Simulation summary

compound & symmetry & system & method & result & experimental value \\
\hline
2H-BaCoO3 & P63/mmc & - & r2SCAN meta-GGA & lattice constant a 5.657 angstrom; c 4.705 angstrom; ρ_calc 6.220 g/cm³; average distance from each atom to its closest neighbor 2.064 angstrom; average nearest-neighbor distance around Co (CN = 6) 1.871 angstrom & a = 5.652, c = 4.763 Å (2H-BaNiO3 type), density 6.1 g/cm³ (BaNiO3 type) \\
Pb3SnSe4 & R-3m & Na_Pb (site 2 of 2), site fraction 1/12 & DFT (PBE) & lattice constant a 4.337 angstrom; c 42.83 angstrom; ⟨d⟩ from the doped site to its 6 NNs 3.081 angstrom; change in cell volume per atom -1.452 % & - \\
LaPtIn & P-62m & Pb_In, with 11.1% lead & r2SCAN meta-GGA & lattice constant a 7.802 angstrom; c 4.114 angstrom; ⟨d⟩ from the doped site to its 12 NNs 3.277 angstrom; change in cell volume per atom 0.485 % & - \\
Sn2Ge3 & Cm & - & DFT (PBEsol) & lattice constant a 14.13 angstrom; lattice parameter b 4.264 angstrom; c 10.42 angstrom; conventional unit cell angle β 119.3 deg & - \\
Si3C & Imm2 & - & DFT (PBEsol) & lattice constant a 3.355 angstrom; lattice parameter b 11.53 angstrom; c 6.087 angstrom & - \\
GaAl3N4 & P-43m & - & DFT-LDA & lattice constant a 4.378 angstrom & - \\
Mg3ZnO4 & I4/mmm & - & DFT (PBE) & lattice constant a 4.268 angstrom; c 8.558 angstrom; ρ_calc 4.311 g/cm³; average distance from each atom to its closest neighbor 2.119 angstrom; minimum atomic pair distance r_min 2.095 angstrom & - \\
CdZn4S5 & I-4m2 & - & DFT (PBE) & lattice constant a 3.904 angstrom; c 27.87 angstrom; ρ_calc 4.177 g/cm³; average distance from each atom to its closest neighbor 2.381 angstrom; minimum atomic pair distance r_min 2.361 angstrom & - \\